Computed values

r2SCAN predicts that Zr-site Nb adjacent to O-site C (Nb_Zr–C_O) in baddeleyite (O2Zr) (charge -1, at a 4-fold site of O, C1 symmetry) has a length of the defect's C-Nb bond of 1.932 Å and a net integrated spin magnetization of 0 μB. PBEsol on rescaled r2SCAN geometries gives the Ti-C pair (Ti on Al's site and C off-centre on a vacant Ni site) in NiAl (Pm-3m) (CsCl type structure, 108-site supercell) (remark: not checked against measurements; the lone C has another site of nearly the same energy; may include binding to the vacancy beside C) a maximum binding energy among the configurations examined (attraction positive) of 0.852 eV.